## second intermediate in the aqueous cleavage of the B-N bond of B(NH2)(OH)-NHB(NH2)2 (a cluster model of boron nitride) by OH⁻, 3 further explicit waters, etchant at 1 mol/L, associative path; at this point: adduct
B3LYP-D4/C-PCM results
r(B–N_leaving): 1.691 Å